{"compound": "hydroxylated (1̄11) surface of monoclinic HfO₂ with 2.3 terminal and 2.3 bridging OH groups per nm²", "system": "surface Hf atom (bonded to 6 O, and to O of the adsorbate; 1.6 Å below the adsorbate-free surface's top heavy atom) beside the adsorbed product of the step O-Hf(C5H5)(NMe2)2* + H2O → O-Hf(C5H5)(NMe2)(OH)* + HNMe2 (earlier: HfCp(NMe2)3 binds at O-H and loses NMe2 as HNMe2), surface concentration Γ = 0.76 nm⁻²", "method": "r2SCAN on r2SCAN+rVV10 geometries", "remark": "the product may have lower forms", "Bader atomic charge q(Hf) in the electronic ground state [e]": 2.68, "Bader charge on Hf in the core-hole state, including the charge of the hole [e]": 2.83}